{"formula": "germanium dioxide", "sg": "C2/m", "case": "(0 0 1)-oriented surface, film thickness 19.6 Å", "xc": "rigid-ion Morse (force field)", "γ_surf [J m⁻²]": 1.44}
{"formula": "Ag5Au5Sn2", "sg": "C2/m", "case": "Ga substitutional on Sn (Ga_Sn), sublattice concentration 1/6", "xc": "SevenNet-l3i5 (machine-learned potential)", "substitutional energy [eV]": -0.12}
{"formula": "AgBaMg", "sg": "P4/nmm", "case": "neutral Ag vacancy (V_Ag), 24-atom host supercell", "xc": "HSE06 hybrid DFT", "mean density of states in a window of roughly ±0.4 eV centred on EF [states/eV per atom]": 0.655}
{"formula": "Ir2O2F3", "sg": "C2/c", "xc": "HSE06 hybrid DFT", "theoretical VBM–CBM gap [eV]": 0.00}
{"formula": "Ag2Au3Bi3", "sg": "P63/mcm", "case": "neutral antisite Au on the Ag sublattice (Au_Ag), 32-atom supercell, elemental reference states", "xc": "r2SCAN+SOC", "formation energy E_f [eV]": 0.10}
{"formula": "CsFH", "sg": "C2/m", "xc": "DFT (PBEsol)", "unit-cell edge length a [Å]": 5.834, "lattice parameter b [Å]": 5.834, "unit-cell parameter c [Å]": 8.523}
{"formula": "InN8Sc4Y3", "sg": "R3m", "case": "neutral N vacancy (V_N) (site 3 of 8), 48-atom host supercell", "xc": "HSE06 hybrid DFT", "remark": "doubtful", "theoretical largest energy gap near the Fermi level [eV]": 0.773}
{"formula": "Mn2SbTi", "sg": "Fm-3m", "case": "(1 1 0)-oriented surface, film thickness 8.5 Å", "xc": "vdW-DF2", "remark": "doubtful", "net magnetization [Bohr magnetons per atom]": 0.55}
{"formula": "MoN3Ta2", "sg": "Pmc21", "case": "neutral N vacancy (V_N) (next to 5 Ta), 24-atom supercell, elemental reference states", "xc": "HSE06 hybrid DFT", "remark": "doubtful: it includes the strain energy of another functional's geometry", "formation energy E_f [eV]": 3.34}
{"formula": "Al8Pt", "sg": "I4/mmm", "xc": "MS1", "mean density of states in a window of roughly ±0.4 eV centred on EF [states/eV per atom]": 0.374}
{"formula": "Al8Ni6Zn", "sg": "R-3", "case": "Cu substitutional on Al (Cu_Al) (11-fold site), sublattice concentration 1/16", "xc": "DFT (PBEsol)", "mean density of states in a window of roughly ±0.4 eV centred on EF [states/eV per atom]": 0.386}
{"formula": "Se3TaTl", "sg": "Pnma", "case": "(0 0 1)-oriented surface, film thickness 7.4 Å", "xc": "HISS", "theoretical VBM–CBM gap [eV]": 1.20}